* amorphous Ga-Zn mixed oxide with a molar Ga-to-Zn ratio of 1:5, Zn atom (neighbours O at 1.93, 1.97 and 2.04 Å; nearest metal Zn at 2.75 Å; 2.04 Å from the defect) at an O vacancy holding one H (charge 0; as H on metal; the missing O was bonded to 4 Zn; nearest metals Zn at 2.0 Å, Zn at 2.0 Å, Zn at 2.1 Å, Zn at 2.3 Å and Zn at 3.5 Å): LAK on r2SCAN geometries (remark: not checked against measurements; a learned potential made the glass; it may ionize in a larger cell; the isotropic part lacks core polarization; this form is never the stable one in HSE06) ⁶⁷Zn isotropic hyperfine parameter A_iso 297 MHz, ⁶⁷Zn hyperfine tensor eigenvalue closest to zero 284 MHz, ⁶⁷Zn HFC tensor principal value of intermediate magnitude 288 MHz, ⁶⁷Zn hyperfine principal value (largest in magnitude) 318 MHz
* ZB InP, Fe_In, charge -1, spin 2, about D2d symmetry, nucleus: P with 4 In at 2.56 to 2.57 Å, 6.42 Å from the atom with the most spin, mean of 8 alike: HSE06 net spin within the atom's Voronoi cell 0.005 electrons, s-projected spin magnetization within the atom's PAW sphere 0.001 electrons, site-projected net spin of p character (PAW sphere) 0.003 electrons
* SiH3(NMe2) adsorbed on fluorinated hexagonal La2O3(0001), with 15.0 F per nm², coverage 0.83 per nm², intact: r2SCAN+rVV10 (remark: one of several forms of this termination; the surface is metastable, as it has a lower form) shortest adsorbate–surface N–La distance 2.75 Å, largest adsorption-induced change in Si-N bond length 0.051 Å, largest adsorption-induced change in C-N bond length 0.029 Å
* amorphous Ga-Zn mixed oxide with a molar Ga-to-Zn ratio of 2:1, O atom (bonded to 1 Ga and 2 Zn; to 2 Ga and 2 Zn without the defect; 3.07 Å from the defect) at interstitial H (charge +1; as a hydroxyl; nearest metals Zn at 2.4 Å, Zn at 2.5 Å, Ga at 2.6 Å, Zn at 2.7 Å and Ga at 3.0 Å): HSE06 on r2SCAN geometries (remark: such values missed their lab check; a learned potential made the glass; includes a lasting rearrangement of the glass) C_Q(¹⁷O) -3.70 MHz
* freestanding Hf0.5Zr0.5O2 membrane with (111) faces and 6 cation layers, derived from the monoclinic P21/c polymorph, Hf and Zr in alternate planes, bare, doped with 2 La for Hf and 1 O vacancy per 49 Å² cell, dopants in the middle layers: LDA on r2SCAN+rVV10 geometries (remark: not checked against measurements) solution energy (hexagonal La2O3 consumed, monoclinic HfO2 formed) 0.815 eV per La, absolute change on doping in the vacuum-level difference between the two faces 0.47 eV
* a-SiO2 surface at a coverage of 4.1 OH/nm², band of the Si-O stretch of OH bonded to Si (mixed with the bend of OH bonded to Si; motion of the slab's own bonds; the higher in wavenumber of 2 such; one mode per cell) at the reacting site after the step O-H* + O-SiMe2(NMe2)* → (O)2SiMe2* + HNMe2 (earlier: SiMe2(NMe2)2 binds at O-H and loses NMe2 as HNMe2), 1.5 nm² cell: PBEsol (remark: such values missed their lab check in r2SCAN+rVV10; one small patch, and a learned potential made the glass; the product may have lower forms) harmonic frequency 1046 cm^-1
* CHCHCH* → C2H2* + CH* on Al-terminated NiAl(100): RPBE//rev-vdW-DF2 (remark: a much lower path may exist) reaction barrier measured from the adsorbed reactant 2.10 eV
* c-BN, V_B-C_B, charge +1, spin 3/2, about Cs symmetry: r2SCAN on HSE06 geometries sum of B atomic spin populations -0.07 electrons, sum of C atomic spin populations -0.01 electrons, sum of N atomic spin populations 3.08 electrons
* bare Cu2O(111), Br atom (bonded to Cu of the surface) of reacted HBr (split into Br (on Cu) and H (on O)), coverage 0.81 per nm²: r2SCAN+rVV10 (remark: another termination may be more stable; the surface is metastable, as it has a lower form; includes a rearrangement of the slab; other products may be lower) distance from adsorbate Br to the bonded surface Cu atom 2.23 Å, height along the surface normal, measured from the adsorbate-free slab's topmost heavy atom 1.5 Å
* Ru(0001)-(1×1)-H with H in all fcc hollows, C atom (in C12H31MoN4, which has no bond to the surface; bonded to 3 H and N; C-N 1.45 Å) of reacted Mo(NtBu)2(NMe2)2 (turned into C12H31MoN4 (with H from the slab, with no bond to the surface)), coverage 0.63 per nm²: r2SCAN ΔSCF on r2SCAN+rVV10 geometries (remark: not checked against measurements; other products may be lower) initial-state part of the C 1s shift (relative to C bonded to 3 H and N in gaseous Mo(NtBu)2(NMe2)2, after adding the adsorbate-free surface's work function) 1.66 eV
* single zirconium adatom at an A-type step, with its square microfacet, on Pt(111): RPBE (remark: the same calculation in r2SCAN+rVV10 missed its lab check on barriers; the adatom is metastable, as it's lower once it enters or rearranges the surface) diffusion barrier for hops on the terrace above the step 0.134 eV, step-edge diffusion barrier (hopping along the step's foot) 0.700 eV, hopping barrier for interlayer transport down the step, measured from the upper-edge site 0.905 eV, Schwoebel barrier for hopping over the step edge (descent saddle less terrace saddle) 0.812 eV, descent saddle-point energy for the exchange mechanism, relative to the upper-edge adsorption site 0.028 eV, Ehrlich-Schwoebel (ES) barrier, exchange mechanism, as descent saddle minus terrace saddle -0.065 eV
* zinc-blende InSb [F-43m], Ir on In's site: HSE06 (remark: an unsure finite-size correction; spin-orbit coupling matters here, and is left out; less sure for a partly filled d or f shell; this method missed its lab check) (+1/0) donor level above the valence band 0.12 eV, (+1/0) donor level below the conduction band 0.24 eV
* β-Ga2O3 [C2/m], Li on Ga's site next to interstitial H, charge -1, on the Ga site with 4 O at 1.84 to 1.87 Å, atom: O with 1 H at 0.97 Å, 2 Ga at 1.99 Å and 1 Li at 2.05 Å, 1.0 Å from the defect: r2SCAN ΔSCF (remark: such values missed their lab check) O 1s binding energy shift with respect to the corresponding site in the pristine bulk 1.22 eV, O 1s BE shift referenced to the mean over O sites in the pristine host 1.00 eV, initial-state component of the oxygen 1s XPS chemical shift, referenced to the same crystallographic site in the defect-free host 0.55 eV, screening contribution to the O 1s binding-energy shift with respect to the corresponding site in the pristine crystal 0.67 eV
* cubic diamond (C), Mg_C-B_C, charge -1, C3v symmetry, atom: the defect's B, with 3 C and 1 Mg as neighbours: r2SCAN largest eigenvalue of the on-site force-constant matrix (all other atoms held fixed) 44.7 eV/Å², intermediate principal value of the onsite force-constant tensor Φii (all other atoms clamped) 42.9 eV/Å², minimum principal value of the onsite force-constant tensor Φii (all other atoms clamped) 32.4 eV/Å²
* hydroxylated monoclinic HfO2(-111) with 2.3 singly coordinated (terminal) OH, 2.3 bridging OH and 2.3 H2O per nm², reaction O-H* + MgCp2 → O-Mg(C5H5)* + CpH (first ligand exchange), 1.31 nm² cell: RPBE//r2SCAN+rVV10 (remark: r2SCAN+rVV10 missed its lab check on barriers; a higher saddle may lie on the way) transition-state energy relative to the separated reactants 0.87 eV, Eb,rev referenced to the adsorbed products 1.16 eV
* gas-phase protolysis Pt(MeCp)(CH3)Cl2 + HCl → Pt(MeCp)Cl3 + CH4: ωB97M-V//ωB97X-D3(BJ) (remark: this method missed its lab check on transition metals' reaction enthalpies) enthalpy of reaction at 298 K -17.4 kJ mol⁻¹, Gibbs free energy change for the reaction at 100 °C and 1 bar -14.5 kJ mol⁻¹, Gibbs free energy change for the reaction at 200 °C and 1 bar -13.5 kJ mol⁻¹, Gibbs free energy change for the reaction at 300 °C and 1 bar -12.3 kJ mol⁻¹, Gibbs free energy change for the reaction at 400 °C and 1 bar -10.9 kJ mol⁻¹
* single Cl-for-O substitution in an amorphous oxide with cation composition In:Ga:Zn = 1:1:4, mean over sites: HSE06 (remark: a learned potential made the glass; not checked against measurements; a lower hop is often missed; one hop doesn't show how mobile it is) minimum Cl jump barrier, charge state +1 1.32 eV
* isolated Mg atom adsorbed at the B-type ledge of Ir(111) (triangular microfacet geometry): r2SCAN+rVV10 (remark: this method missed its lab check on metal adatoms; the program warned about an electronic state) step-foot adsorption energy, E_ads = E(slab+atom) − E(slab) − E(atom) -3.738 eV
* gaseous Ru(OAc)3, name: tris(acetato)ruthenium: binary-encounter-Bethe (BEB) theory on G0W0 levels//ωB97X-D3(BJ) (remark: not checked against measurements) Maxwellian-averaged ionization rate coefficient at an electron temperature of 2 eV 5.9e-16 m³/s, Maxwellian-averaged ionization rate coefficient at an electron temperature of 3 eV 4.9e-15 m³/s, Maxwellian-averaged ionization rate coefficient at an electron temperature of 5 eV 3.3e-14 m³/s, Maxwellian-averaged ionization rate coefficient at an electron temperature of 10 eV 1.8e-13 m³/s
* reactant-side complex on the gas-phase abstraction pathway from Ga(CH3)3 + O to Ga(CH2)(CH3)2 + OH, triplet: ωB97X-D3(BJ) S − ΣS(free reactants) at 298 K, 1 bar -97.7 J/(mol K), additional inter-reactant Ga–O bond distance 1.83 Å, Mayer bond order for the additional inter-reactant Ga-O bond 1.01, net charge of the first reactant fragment from Hirshfeld population analysis 0.31 e, Nα − Nβ on the first reactant fragment 1.02
* attack of H3PO4(aq) that breaks the Si–N bond of Si(NH2)2(OH)-NHSiH3 (a cluster representing silicon nitride), 2 further explicit waters, etchant at 1 mol/L, an alternative to the lowest path found, associative path: ωB97M-V/SMD//B3LYP-D4 (remark: this method missed its lab check; rough, as a constrained structure stands in for a saddle; ωB97M-V's Si-N barriers are far below those from measured etch rates) overall free-energy barrier ΔG‡ (25 °C, largest climb from the reactants or any earlier minimum) 61.5 kJ mol⁻¹
* aqueous-phase reaction of H2O2 with the indium silicate model cluster In(OH)2(H2O)–OSi(OH)3 that breaks the In–O bond but preserves the O–O bond, 3 further explicit waters, etchant at 1 mol/L, a path on which the metal first binds the new group: ωB97M-V/C-PCM//B3LYP-D4 (remark: this method missed its lab check; the change with temperature is unreliable; a structure keeps a stray imaginary mode; the metal has fewer neighbors than in many solids, so may react far more easily than its film; the metal may hold too few waters; ωB97M-V's barriers on metals are below measured ones; forms with a further bridge, which can be much lower, were left out) log10 of the pseudo-first-order Eyring rate constant per bond in s⁻¹ at 80 °C and 1 mol/L etchant 6.0
* amorphous phase of In-Ga-Zn-O with 2:3:1 cation stoichiometry, In atom (bonded to 5 O; 3.37 Å from the defect) at interstitial H (charge -1; as H on metal; nearest metals Ga at 1.7 Å, In at 1.9 Å, Ga at 2.8 Å, Ga at 3.0 Å and Ga at 3.0 Å): r2SCAN (remark: such values missed their lab check, which had only other elements; a learned potential made the glass; usually not the lowest form at this charge) C_Q(¹¹⁵In) 320 MHz, quadrupolar asymmetry 0.28
* reaction of Ni(tmeda)Cl2 with OH in the gas phase to form Ni(CH3N(CH2)CH2CH2N(CH3)CH3)Cl2 + H2O, tmeda: tetramethylethylenediamine: transition-state theory with Eckart tunneling on PBE0-D3(BJ)//ωB97X-D3(BJ) (ωB97X-V for some structures) (remark: not checked against measurements; spin-contaminated) log10 rate constant (cm3 molecule-1 s-1, 100 °C, high-P limit) -16.6, log10 rate constant (cm3 molecule-1 s-1, 200 °C, high-P limit) -16.2, log10 rate constant (cm3 molecule-1 s-1, 300 °C, high-P limit) -15.8, log10 rate constant (cm3 molecule-1 s-1, 400 °C, high-P limit) -15.6
* Si(100)-(2×1), with one F on each dimer atom, surface Si atom (bonded to F and 3 Si, and to N of the adsorbate; 1.1 Å below the adsorbate-free surface's top heavy atom) beside intact adsorbed Sn(NMe2)4, coverage 0.85 per nm²: r2SCAN on r2SCAN+rVV10 geometries (remark: at best metastable, as a reacted form is lower) Si Bader charge (ground state) 1.36 e, final-state partial charge on Si from Bader analysis, including the charge of the core hole 0.28 e
* zinc-blende GaAs [F-43m], N_As-Cu_Ga, charge -2, atom: Cu with 1 N at 2.10 Å and 3 As at 2.46 to 2.47 Å, part of the defect: r2SCAN net Bader charge on Cu in the ground state 0.35 e
* interstitial Ni in amorphous TiO2, charge +3, Fermi level at mid-gap, mean over cells' lowest sites: DD-PBE0 on r2SCAN geometries (remark: not checked against measurements; a learned potential made the glass) solution energy referenced to the isolated Ni atom -4.74 eV
* amorphous In-Ga-Zn oxide (In:Ga:Zn = 4:2:3), Ga atom (neighbours O at 1.91, 1.93, 1.98, 2.00 and 2.13 Å; H at 1.73 Å; nearest metal Ga at 2.72 Å; 1.73 Å from the defect) at an O vacancy with one H 2.8 Å away (charge -1; as H on metal; the missing O was bonded to 3 In; the metals nearest to the vacant site are In at 1.9 Å, In at 2.0 Å, In at 2.5 Å, In at 3.1 Å and In at 3.2 Å): LAK on r2SCAN geometries (remark: such values missed their lab check; a learned potential made the glass; metals trap two of the electrons, and in HSE06 such forms are almost never as stable as charge +1) C_Q (e²qQ/h) of ⁷¹Ga -15.4 MHz, quadrupolar asymmetry 0.34
* amorphous phase of In-Ga-Zn-O with 1:1:2 cation stoichiometry, O atom (bonded to 2 In and 2 Zn; 3.67 Å from the defect) at interstitial H (charge +1; as a hydroxyl; nearest metals Zn at 2.4 Å, Zn at 2.4 Å, Zn at 2.5 Å, In at 2.7 Å and Zn at 2.8 Å): r2SCAN (remark: such values missed their lab check; a learned potential made the glass; includes a lasting rearrangement of the glass) C_Q(¹⁷O) -3.12 MHz, quadrupolar asymmetry 0.38
* amorphous phase of In-Ga-Zn-O with 2:1:1 cation stoichiometry, O atom (bonded to 2 In, 1 Ga and 1 Zn; 2.62 Å from the defect) at an O vacancy with one H 2.2 Å away (charge -1; as H on metal; the missing O was bonded to 1 In and 2 Ga; the metals nearest to the vacant site are Ga at 1.0 Å, Ga at 1.8 Å, In at 2.7 Å, In at 3.0 Å and Zn at 3.4 Å): r2SCAN (remark: such values missed their lab check; a learned potential made the glass; metals trap two of the electrons, and in HSE06 such forms are almost never as stable as charge +1; the sign means little, as η is near 1) C_Q(¹⁷O) 2.57 MHz, quadrupolar asymmetry 0.92
* gaseous Si(OH)2(OMe)2, name: dihydroxydimethoxysilane: binary-encounter-Bethe (BEB) theory on G0W0 levels//ωB97X-D3(BJ) (remark: not checked against measurements) peak position of the electron-impact ionization cross section 86 eV
* amorphous In-Zn oxide (In:Zn = 1:2), In atom (bonded to 5 O and 1 H; to 6 O without the defect; 2.10 Å from the defect) at an O vacancy holding two H (charge +2; as one H on metal and a hydroxyl; the missing O was bonded to 1 In and 3 Zn; nearest metals Zn at 1.9 Å, Zn at 2.0 Å, In at 2.2 Å, Zn at 2.2 Å and Zn at 2.8 Å): r2SCAN (remark: such values missed their lab check, which had only other elements; a learned potential made the glass) C_Q(¹¹⁵In) 130 MHz, quadrupolar asymmetry 0.65